Task: estimate the PBE result for La2ScAlO6 in P4/mmm.
Answer: formation energy -3.26 eV/atom